Computed values

compound  functional  remark  result
P63/mmc Pt2Si3(0001) on Fm-3m NiSi2(111)  r2SCAN+rVV10  -  W_sep 3.23 J m⁻²; shortest interfacial contact distance 2.55 Å; Φ(Pt2Si3) − Φ(NiSi2) -0.0740 eV
TaVO5(100)/SnO2(101) interface  r2SCAN+rVV10  -  W_sep 1.10 J m⁻²; shortest interfacial contact distance 1.95 Å; interfacial dipole shift 0.475 eV
Mg(10-11)/TaNi3(010) interface, lattice match 4  r2SCAN+rVV10  -  W_sep 3.52 J m⁻²; shortest interfacial contact distance 2.46 Å; Φ(Mg) − Φ(TaNi3) -0.931 eV
CuAl2(211)/SrCu2O2(100) interface  r2SCAN+rVV10  this method failed a lab check: work of separation  W_sep 2.18 J m⁻²
Rb2O(111)/rhombohedral Al2O3(0001) interface  r2SCAN+rVV10  -  W_sep 2.42 J m⁻²; shortest interfacial contact distance 1.84 Å; interfacial dipole shift -5.67 eV
Fm-3m KF(100) on Pm-3m BaSnO3(100)  r2SCAN+rVV10  -  W_sep 0.828 J m⁻²; shortest interfacial contact distance 2.12 Å; interfacial dipole shift -2.70 eV
Ta3AlC2(0001)/Cu(110) interface, lattice match 2  r2SCAN+rVV10  -  W_sep 4.09 J m⁻²; shortest interfacial contact distance 2.47 Å; Φ(Ta3AlC2) − Φ(Cu) 0.552 eV
TaNi3(001)/Sb(0001) interface  r2SCAN+rVV10  -  W_sep 2.37 J m⁻²; shortest interfacial contact distance 2.42 Å; Φ(TaNi3) − Φ(Sb) 0.695 eV